{"formula": "Au4PbGe (gold lead germanide)", "sg": "I-4m2", "xc": "r2SCAN meta-GGA", "enthalpy of mixing ΔH_mix from the Fd-3m end members Au2Pb and Au2Ge [meV atom⁻¹]": -6.684}